Computed values

Task: estimate the PET-MAD-S 1.6+D3(BJ) (machine-learned potential) result for Li2YLuS4 (I-4m2).
Answer: bulk modulus B 58 GPa

Q: What does PBEsol give for LaRhP (I4$_{1}$md) (uniaxially strained by -0.8% along [110])?
A: The softest optical mode frequency at q = 0 (negative if unstable) is 85.30 1/cm.

Q: What does r²SCAN-L give for Al$_{4}$Sb$_{3}$Se (Pmm2)?
A: The N(E) within ~0.2 eV of E$_{F}$ is 0.266 states/eV per atom.

Q: What does PBEsol give for Zn2SnSiAs4 (I-42m)?
A: The bulk modulus B is 68 GPa.